First-principles data

We ran a hydrogen-like model (on r2SCAN+rVV10's band mass) on the point defect Hᵢ in lithium indium oxide (LiInO₂) (space group Pnma) (remark: a hydrogen-like estimate) and found that its defect's deepest level by HSE06, from the nearer band edge is 0.03 eV and its interstitial hydrogen's donor level below the conduction-band bottom, by HSE06 is 0.03 eV.